DFT results

- short-circuited Ru(0001)/ZrO2(111)/Ru(0001) capacitor with a polar Pca2_1 film, 6 cation planes thick, hcp Ru strained to fit the film, abrupt single-domain model, polarization counted from cubic fluorite, with 1/2 O added for each outermost cation at its top interface, polarized away from the top interface: r2SCAN+rVV10 (remark: not checked against measurements) out-of-plane polarization in the film's middle as a share of the bulk's 91 %
- amorphous mixed oxide of indium, gallium and zinc in the atomic proportions 3:2:1, O atom (bonded to 2 In and 2 Ga; 2.52 Å from the defect) at an O vacancy holding one H (charge +1; as H on metal; the missing O was bonded to 1 In, 1 Ga and 1 Zn; nearest metals Ga at 1.7 Å, In at 2.0 Å, Zn at 3.2 Å, Ga at 3.2 Å and In at 3.7 Å): HSE06 on r2SCAN geometries (remark: such values missed their lab check; a learned potential made the glass; includes a lasting rearrangement of the glass; the sign means little, as η is near 1) quadrupole coupling C_Q of ¹⁷O 2.45 MHz
- TMS-functionalized SiO2(101) (α-cristobalite, 2.4 OTMS and 2.4 OH per nm²), band of the rock of CH3 bonded to Si (mixed with the motion of the slab's own bonds; the highest in wavenumber of 3 such; 4 modes per cell) at the reacting site before the step O-H* + HfCl4 → O-HfCl3* + HCl, 1.6 nm² supercell: rev-vdW-DF2 (remark: such values missed their lab check in r2SCAN+rVV10; one of several forms of this termination; less sure, as it couples to atoms that were held) harmonic wavenumber (intensity-weighted mean) 800 cm-1
- β-SiC, Si-site Pt, total magnetic moment 1 μB for q = +1 and 2 μB for q = 0: DD-r2SCAN (remark: the spin is unsure; such values missed their lab check) vertical emission energy if radiative (electron capture at charge +1) 0.97 eV, vertical photoionization energy (electron release from charge 0) 1.56 eV, vertical emission energy if radiative (hole capture at charge 0) 1.04 eV, vertical photoionization energy (hole release from charge +1) 1.63 eV
- AlN, Al-site Li, charge 0, spin 1, about Cs symmetry, nucleus: Al with 4 N at 1.87 to 1.91 Å, 1.89 Å from the atom with the most spin, mean of 2 alike: PBEsol on HSE06 geometries (remark: the isotropic part lacks core polarization) isotropic ²⁷Al hyperfine coupling a -9.59 MHz, axial ²⁷Al hyperfine coupling b (A∥ = a + 2b) 0.41 MHz
- amorphous GaZnO_x (Ga/Zn = 5/1), O atom (bonded to 2 Ga and 1 Zn; 3.40 Å from the defect) at interstitial H (charge -1; as H on metal; nearest metals Ga at 1.5 Å, Zn at 2.2 Å, Ga at 2.7 Å, Ga at 3.0 Å and Ga at 3.3 Å): r²SCAN (remark: not checked against measurements; a learned potential made the glass; usually not the lowest form at this charge; includes a lasting rearrangement of the glass; without the cell's charged background, about 0.2 eV higher per unit of positive charge; with the core hole its sign may differ) initial-state O 1s binding-energy shift (relative to its element's mean in the defect-free film) -0.42 eV, initial-state O 1s binding-energy shift (relative to the same atom without the defect) -0.39 eV
- wurtzite GaN (space group P63mc), F on N's site next to Sc on Ga's site, in its lowest form at each charge: HSE06 (remark: it may have changed its form; not checked against measurements) change in formation energy at +2% biaxial strain in the (001) plane (charge 0) -468 meV
- C-type Y2O3, O interstitial, total magnetic moment 1 μB for q = -1 and 0 μB for q = -2: r²SCAN (remark: one charge is never the lowest (negative U); such energies were too low in their lab check) vertical emission energy if radiative (electron capture at charge -1) 2.19 eV